Calculated properties

According to r2SCAN, In2ZnAg2S5 (space group I-42d) has an average volume per atom of 23.5 Å3/atom.
At the r2SCAN level, the (103) face of T′-phase lanthanum copper oxide shows a specific surface energy of 0.90 J/m^2.
According to PBEsol, Ir2La3 (space group R-3) has a compression modulus of 66 GPa.
According to r2SCAN+U, NbNiLiO4 (space group P4322) has a total magnetic moment per atom of 0.00 μB/atom.
At the r2SCAN level, Ga12Pt7Y2 (space group P-6) shows a total magnetic moment per atom of 0.00 μB/atom.
At the HSE06 level, NbInO3 (space group R3m) shows a theoretical minimum direct band gap of 1.51 eV and a theoretical E_gap with SO coupling of 1.26 eV.
According to r2SCAN, NiFe7 (space group Im-3m) has an average volume per atom of 11.6 Å3/atom.
According to r2SCAN, the (010) surface of Pd2PtCu (space group Cmmm) has a specific surface energy of 1.91 J/m^2.
According to the Bethe-Salpeter equation (on r2SCAN's bands), cubic disodium molybdate (gap: G0W0) has a Bethe-Salpeter binding energy Eb of the first singlet exciton of 2.932 eV, an energy of the first bright exciton relative to the lowest singlet exciton of 276 meV, an energy of the first non-dark singlet exciton relative to the lowest singlet of 276 meV, a total oscillator strength per unit volume of the lowest-energy bright exciton of 0.85 per nm³, a f_osc (first bright exciton, optimal polarization) of 0.9 per nm³ and an exciton singlet–triplet splitting of 493.1 meV.
At the the study of a defect (r2SCAN, against HSE06's band edges) level, the H(i) defect in Ta2MgN4 (space group Cmcm) shows a ΔHf of the defect at EF = E_VBM + Eg/2 in its most favorable growth limit of 0.14 eV.
According to HSE06+D3, In4GeSe4 (space group Pa-3) has an average volume per atom of 26.5 Å3/atom.
According to HSE06, TaCuF6 (space group R-3) has a theoretical minimum direct band gap of 2.78 eV and a theoretical E_gap with SO coupling of 2.63 eV.